GGA-PBEsol gives Bi interface diffusion at the Rh(111) ∥ α-Al₂O₃(0001) CSL interface (Al-terminated) (lattices matched 3:1 by surface cells, in-plane rotation 30°, Al₂O₃ lattice strained to fit by -2.2% and -2.2%) (remark: the same calculation in r2SCAN missed its lab check; an idealized interface; the cell's two interfaces act on each other across the thin layer) an E_m of the substitutional Bi–Rh vacancy pair along [1̄01] of 2.21 eV and an E_m of the substitutional Bi–Rh vacancy pair along [12̄1] of 2.21 eV.